First-principles data

Within HSE06+D3, Ba3PbO4 (Amm2) (remark: doubtful: the cell and its end members may not have kept one structure) is found to have a mixing energy relative to PbO and BaO in the Pbcm structure of -29.57 meV atom⁻¹.

As(S) in Mg2Zn2STe3 (Pm) (1 of 4 replaced) was studied in r2SCAN meta-GGA, where its ΔE_sub equals 2.61 eV.

SrCaAg3 (Cmcm) was studied in r2SCAN meta-GGA, where its N(E) within ~0.4 eV of EF equals 0.446 states/eV per atom.

Within r2SCAN meta-GGA, a neutral Rb interstitial in RbCl2 (I4/mmm) (30-atom cell) (remark: doubtful: this method may have relaxed the cell to another structure than the given one) is found to have a largest on-site spin moment of 0.381 Bohr magnetons.